Computed values

clean NiSi(010) (Pnma setting, b the shortest axis), surface Ni atom (bonded to 5 Si, and to I of the adsorbate; 0.1 Å above the adsorbate-free surface's top heavy atom) beside reacted TiI4 (split into I2Ti (on Ni and Si), I (on Si) and I (on Ni)), θ = 0.89 nm⁻²
functional: r2SCAN on r2SCAN+rVV10 geometries
remark: the thin slab distorts; the surface is metastable, as it has a lower form; other products may be lower
Ni Bader charge (ground state): -0.18 e
Bader charge of Ni with the core hole (hole charge included): 0.13 e

bare Ni(111), surface Ni atom (bonded to 9 Ni, and to O of the adsorbate; 0.1 Å above the adsorbate-free surface's top heavy atom; one of 2 alike) beside the adsorbed product of the step MoO2Cl2 → MoO2Cl* + Cl*, coverage 1.20 per nm²
functional: r2SCAN on r2SCAN+rVV10 geometries
remark: the product may have lower forms
Ni Bader charge (ground state): 0.14 e
Bader charge of Ni with the core hole (hole charge included): 0.28 e
ground-state spin moment localized on Ni: 0.66 μB
local spin moment of Ni in the presence of the core hole: -0.04 μB

an extra Ni atom in amorphous SiBCN with 8% H, charge 0, mean over cells
functional: DFT-r2SCAN
remark: the glass is a bond-switching model; the guest binds to a flaw of the glass in some cells
QTAIM charge of Ni at the start of migration: 0.22 e
M_tot (initial state of migration): 0.0 μB
distance from Ni to its nearest atom at the start of migration: 1.95 angstrom
strain energy of the glass in the initial state of migration: 0.70 eV